DFT results

Q: What does r²SCAN+U give for Ni2FeO4 (Fd-3m)?
A: The mean atoms-in-molecules (AIM) charge on Ni is 1.40 e, the mean atoms-in-molecules (AIM) charge on Fe is 1.79 e and the mean atoms-in-molecules (AIM) charge on O is -1.14 e.

Q: What does r2SCAN give for Sc12HfAl3 (P4/mmm)?
A: The mean atoms-in-molecules (AIM) charge on Sc is 0.85 e, the mean atoms-in-molecules (AIM) charge on Hf is -2.68 e and the mean atoms-in-molecules (AIM) charge on Al is -2.32 e.

Q: What does r²SCAN+rVV10 give for CsPTeSe₃ (C2/m, no. 12)?
A: The mean atoms-in-molecules (AIM) charge on Cs is 0.80 e, the mean atoms-in-molecules (AIM) charge on P is 0.42 e, the mean atoms-in-molecules (AIM) charge on Te is 0.16 e and the mean atoms-in-molecules (AIM) charge on Se is -0.46 e.

Task: estimate the r²SCAN+rVV10 result for CaPS₄ (P1̄, no. 2).
Answer: mean atoms-in-molecules (AIM) charge on Ca 1.54 e, mean atoms-in-molecules (AIM) charge on P 1.60 e and mean atoms-in-molecules (AIM) charge on S -0.79 e

Task: estimate the r²SCAN+rVV10 result for Cs3Ca2NpS6 (C2/m).
Answer: mean atoms-in-molecules (AIM) charge on Cs 0.78 e, mean atoms-in-molecules (AIM) charge on Ca 1.52 e, mean atoms-in-molecules (AIM) charge on Np 2.08 e and mean atoms-in-molecules (AIM) charge on S -1.25 e

Task: estimate the r2SCAN result for the copper mercury aluminum sulfide CuHg₂AlS₄ (I4̄, no. 82).
Answer: mean atoms-in-molecules (AIM) charge on Cu 0.55 e, mean atoms-in-molecules (AIM) charge on Hg 0.59 e, mean atoms-in-molecules (AIM) charge on Al 2.33 e and mean atoms-in-molecules (AIM) charge on S -1.02 e

Q: What does r2SCAN give for La5YCo3 (C2/m)?
A: The mean atoms-in-molecules (AIM) charge on La is 0.85 e, the mean atoms-in-molecules (AIM) charge on Y is 1.22 e and the mean atoms-in-molecules (AIM) charge on Co is -1.83 e.

Q: What does r2SCAN give for the manganese cobalt boride MnCo₃B₄ (Pm, no. 6)?
A: The mean atoms-in-molecules (AIM) charge on Mn is 0.78 e, the mean atoms-in-molecules (AIM) charge on Co is 0.24 e and the mean atoms-in-molecules (AIM) charge on B is -0.38 e.

Q: What does r²SCAN+rVV10 give for the sodium bismuth chloride NaBiCl₄ (C2/c, no. 15)?
A: The mean atoms-in-molecules (AIM) charge on Na is 0.88 e, the mean atoms-in-molecules (AIM) charge on Bi is 1.74 e and the mean atoms-in-molecules (AIM) charge on Cl is -0.66 e.

Task: estimate the r2SCAN result for the barium strontium tin oxide BaSr₂SnO₅ (Immm, no. 71).
Answer: mean atoms-in-molecules (AIM) charge on Ba 1.57 e, mean atoms-in-molecules (AIM) charge on Sr 1.56 e, mean atoms-in-molecules (AIM) charge on Sn 2.51 e and mean atoms-in-molecules (AIM) charge on O -1.44 e

Q: What does r2SCAN give for the hafnium platinum nitride Hf₃PtN (Cmcm, no. 63)?
A: The mean atoms-in-molecules (AIM) charge on Hf is 1.53 e, the mean atoms-in-molecules (AIM) charge on Pt is -2.57 e and the mean atoms-in-molecules (AIM) charge on N is -2.01 e.

Q: What does r2SCAN give for the Y-Pd-Zn compound YPd₇Zn₅ (Imm2, no. 44)?
A: The mean atoms-in-molecules (AIM) charge on Y is 1.84 e, the mean atoms-in-molecules (AIM) charge on Pd is -0.48 e and the mean atoms-in-molecules (AIM) charge on Zn is 0.30 e.

Q: What does r2SCAN give for the yttrium sulfide Y₃S₄ (I4/mmm, no. 139)?
A: The mean atoms-in-molecules (AIM) charge on Y is 1.93 e and the mean atoms-in-molecules (AIM) charge on S is -1.44 e.

Task: estimate the r2SCAN result for NaRe₂O₂F₆ (C2/m, no. 12).
Answer: mean atoms-in-molecules (AIM) charge on Na 0.92 e, mean atoms-in-molecules (AIM) charge on Re 2.50 e, mean atoms-in-molecules (AIM) charge on O -0.98 e and mean atoms-in-molecules (AIM) charge on F -0.66 e

Q: What does r2SCAN give for the Ni-Pt-Zn compound Ni₅Pt₂Zn₂ (P1̄, no. 2)?
A: The mean atoms-in-molecules (AIM) charge on Ni is 0.11 e, the mean atoms-in-molecules (AIM) charge on Pt is -0.72 e and the mean atoms-in-molecules (AIM) charge on Zn is 0.43 e.

Q: What does r²SCAN+U give for MgCrAs₂O₇ (P2₁/c, no. 14)?
A: The mean atoms-in-molecules (AIM) charge on Mg is 1.79 e, the mean atoms-in-molecules (AIM) charge on Cr is 1.54 e, the mean atoms-in-molecules (AIM) charge on As is 2.87 e and the mean atoms-in-molecules (AIM) charge on O is -1.30 e.